DFT results

Co₂Fe₃V₃ [P4̄m2, tetragonal], +1% (001) biaxial strain, out-of-plane dimension fixed | DFT (PBEsol) (remark: doubtful) | net moment: 1.04 μB/atom
La2AlNiO6 [P4/mmm], +1% biaxial strain in the (001) plane | DFT (r2SCAN) | net moment: 0.06 μB/atom
CrWVO6 [P-421m], +2.4% biaxial strain in the (001) plane, other dimensions held | DFT (PBEsol) | net moment: 0.55 μB/atom
TaTiO₄ [Cmmm, orthorhombic], uniaxial [010] strain of -3% | DFT (r2SCAN) | net moment: 0.14 μB/atom
TiKPBr [R3m, rhombohedral] | DFT (r2SCAN) | net moment: 0.25 μB/atom
CuAg₆Co₅ [P3m1, trigonal] | DFT (PBE) | net moment: 0.74 μB/atom
R-phase bismuth ferrite, +3.6% (0001) biaxial strain, out-of-plane dimension fixed | DFT (PBE) | net moment: 0.00 μB/atom; vs measured: BiFeO3 (perovskite): saturation moment per atom = 0.01 μB (in a saturating field, 5 K, weak ferromagnetism of canted antiferromagnet, epitaxial film, SQUID magnetometry)
ZrVS₂Se₂, 2D slab | DFT (PBEsol) | net moment: 0.17 μB/atom
AgNi2Al [P3m1] | DFT (PBE) | net moment: 0.10 μB/atom
CrVO4-type iron vanadate | DFT (PBEsol) | net moment: 0.80 μB/atom
Ni₄PtFe [P3m1, trigonal] | DFT (PBE) | net moment: 0.91 μB/atom
Ni5CoSn2 [Amm2], at 5 GPa | DFT (PBEsol) | net moment: 0.10 μB/atom